Formula & Functional & Remark & Result \\
\hline
MoP(10-10) with a GdSb(100) overlayer & r²SCAN+rVV10 & - & work of separation W_sep 1.53 J/m²; shortest interatomic distance across the interface 3.08 Å; contact potential difference -1.32 eV \\
P63/mmc NiAs(10-10) on P-3c1 Mg4Nb2O9(0001) & r²SCAN+rVV10 & this method failed a lab check: work of separation & work of separation W_sep 0.44 J/m² \\
P-6m2 WN(10-10) on I4/mmm PbF4(001) & r²SCAN+rVV10 & this method failed a lab check: work of separation & work of separation W_sep 2.15 J/m² \\
P6/mmm LaGa2(10-11) on R-3m Bi(0001) & r²SCAN+rVV10 & - & work of separation W_sep 0.90 J/m²; shortest interatomic distance across the interface 2.84 Å; contact potential difference -0.44 eV \\
CdSnP2(101) with an AlWO4(20-1) overlayer & r²SCAN+rVV10 & - & work of separation W_sep 0.55 J/m²; shortest interatomic distance across the interface 1.74 Å; interfacial dipole energy 0.49 eV \\
CrBr3(0001) with a HfW2(111) overlayer & r²SCAN+rVV10 & this method failed a lab check: work of separation & work of separation W_sep 1.66 J/m² \\
Nb3Sn(100) with a Ta2Se(001) overlayer & r²SCAN+rVV10 & - & work of separation W_sep 1.37 J/m²; shortest interatomic distance across the interface 2.53 Å; contact potential difference 0.06 eV \\
PdHg(101) with a LiTl(110) overlayer & r²SCAN+rVV10 & - & work of separation W_sep 1.61 J/m²; shortest interatomic distance across the interface 2.55 Å; contact potential difference -1.09 eV \\
Tl(0001) on Mo2N(001) (anti-anatase structure) & r²SCAN+rVV10 & - & work of separation W_sep 1.68 J/m²; work of adhesion (capped at twice the metal surface energy) 0.94 J/m²; contact angle (CA) 0 deg; interfacial separation 2.44 Å \\
P-3m1 BaMg2Bi2(10-11) on P-3m1 SrMg2Sb2(10-11) & r²SCAN+rVV10 & - & work of separation W_sep 1.03 J/m²; shortest interatomic distance across the interface 2.85 Å; interfacial dipole energy -0.06 eV \\
RbSmSe2(10-14) with an AlF3(0001) overlayer & r²SCAN+rVV10 & - & work of separation W_sep 0.79 J/m²; shortest interatomic distance across the interface 2.32 Å; interfacial dipole energy 2.99 eV \\
NiSb2(010) with a Ti3Ge(101) overlayer & r²SCAN+rVV10 & - & work of separation W_sep 2.60 J/m²; shortest interatomic distance across the interface 2.48 Å; contact potential difference -0.96 eV \\